Calculated properties

C (Fd-3m), Al on C's site next to Be on C's site, charge +1, spin 1, about C3v symmetry, nucleus: C with 4 C at 1.50 to 1.55 Å, 1.5 Å from the atom with the most spin, mean of 3 alike; DD-PBE0 on HSE06 geometries; A_iso(¹³C) -5.51 MHz; b(¹³C) (where A∥ = a + 2b) 0.85 MHz; ∫(ρ↑ − ρ↓) dV over the atom's Voronoi cell 0.004 electrons
4H-CSi, point defect Cd_{Si}, 4H polytype, charge -1, spin 1/2, on the hexagonal site of Si, about C1 symmetry, nucleus: C with 4 Si at 1.88 to 1.89 Å, 2.87 Å from the atom with the most spin; DD-PBE0 on HSE06 geometries; A_iso(¹³C) 11.4 MHz; b(¹³C) (where A∥ = a + 2b) 8.62 MHz; ∫(ρ↑ − ρ↓) dV over the atom's Voronoi cell 0.074 electrons